formula & symmetry & case & theory & result \\
\hline
YUBi₂ & P4/mmm & - & GGA-PBEsol & crystal density 10.19 g cm⁻³; average nearest-neighbor distance 3.113 Å; mean bond length at the U site for 6-fold coordination 3.119 Å; mean bond length at the Y site for 6-fold coordination 3.119 Å \\
V₄Au₂CN (101̄0) surface & P3̄m1 & t_film = 7.6 Å & HSE06 & calculated band gap E_g 0.00 eV \\
Cu₂OCl₂ & Fddd & - & GGA-PBEsol & electronic density of states near the Fermi level (within about 0.4 eV) 0.681 states/eV per atom \\
Ge3N4 & I41/amd & Ru substituting for Ge (6-fold site), 1 in 12 & GGA-PBEsol & net μ_spin per cell 2 Bohr magnetons; largest single-site spin moment (m_max) 1.138 Bohr magnetons \\
Pb₃SnO₆ & R3̄ & indium replacing lead (In_Pb) (site 1 of 2), x_In = 8.33% & B1WC & calculated maximum gap around the Fermi energy 1.379 eV; largest single-site spin moment (m_max) 0.091 Bohr magnetons \\
Hf₃TiTe₈ & R3̄m & - & HSE06+D3(BJ) & electronic density of states near the Fermi level (within about 0.4 eV) 0.171 states/eV per atom \\
FePd3Cu & Cmcm & (001) surface, 7.7 Å film & r²SCAN & work function 4.68 eV \\
AuAg₄In & - & slab cut parallel to the (100) plane, film thickness ~13 Å, plane indexed on the ordered lattice, Cu replacing the outermost Ag atoms & GGA-PBEsol & electronic density of states near the Fermi level (within about 0.2 eV) 0.316 states/eV per atom \\